## Ca3MgW4O16 [C2]
DFT (r2SCAN) results
calculated minimum direct band gap: 3.861 eV

## AlB2N3 [C2/m]
HSE06@PBE results
calculated minimum direct band gap: 4.432 eV

## ordered Ba0.5Sr0.5O [P-6m2, no. 187]
GW (G₀W₀@PBE) results
calculated minimum direct band gap: 4.203 eV

## ScInO3 [P2/m]
BLYP results
calculated minimum direct band gap: 1.513 eV

## MgScAlTe4 [I-4], +0.5% uniaxial strain along [110]
WC results
calculated minimum direct band gap: 1.616 eV

## Cd4Hf3O12Sn [P-1, no. 2], +3% strain along [001], no Poisson relaxation
hybrid DFT (HSE06) results
calculated minimum direct band gap: 3.553 eV
median optical excitation energy: 9.401 eV

## C10H8N2 [P21/c]
GW (G₀W₀@r²SCAN) results
calculated minimum direct band gap: 5.547 eV

## CuInS3Sn [Ama2, no. 40]
TASK results
calculated minimum direct band gap: 1.266 eV